First-principles data

## triclinic C13H12N4O in P-1
r2SCAN+rVV10 results
principal EFG component Vzz at the O site: -15.2 ×10²¹ V/m²
O quadrupolar asymmetry parameter ηQ: 0.13
O quadrupolar coupling magnitude: 9.41 MHz
frequency of the uppermost O NQR line: 2.81 MHz